{"formula": "ReTc3", "sg": "P-6m2", "xc": "isotropic Eliashberg theory in PBEsol", "superconducting temperature by isotropic Eliashberg theory [K]": 8.0}
{"formula": "TlHgF", "sg": "P4mm", "xc": "optB86b-vdW", "volume [Å³/atom]": 26.1}
{"formula": "Cd2OBr2", "sg": "P3m1", "xc": "r2SCAN+rVV10 with independent particles and r2SCAN+rVV10's gap, where absorption reaches 1 per μm", "photon energy at which absorption reaches 1 per μm [eV]": 2.01}
{"formula": "HgIn2Sn2", "sg": "P2_1/m", "xc": "r2SCAN+rVV10", "mean absorption of a small sphere in water from 700 to 1350 nm [μm² per μm³]": 1.5, "mean absorption of a small sphere in water from 400 to 700 nm [μm² per μm³]": 6.9}